Simulation summary

Crystal; System; Method; Remark; Te contribution to the conduction band minimum [%]; Spin splitting at the bottom of the conduction band (E_minority − E_majority) [eV]
Ge (Fd-3m) with Te on 0.463% of the Ge sites (2.0×10²⁰ cm⁻³); periodic array of neutral dopants, at the undoped r2SCAN lattice, no spin-orbit coupling, conduction band edge taken at L; LAK on r²SCAN geometries; "not checked against measurements; its carriers are neither clearly free nor bound"; 1.7; 0.030